Simulation summary

wurtzite InN in P63mc, -0.75% biaxial strain in the (10-10) plane
functional: PET-MAD-S 1.6+D3(BJ) (machine-learned potential)
minimum optical phonon frequency ω_min at the Γ point (imaginary modes negative): 87.14 cm⁻¹